Calculated properties

Mo$_{2}$S$_{2}$SeTe (space group P3m1), ε$_{biax}$ = +1% in the (0001) plane, all other strains zero by DFT-LDA => calculated band gap 0.18 eV
In$_{2}$AlSb$_{3}$ (space group Cm) by rev-vdW-DF2 => calculated band gap 0.00 eV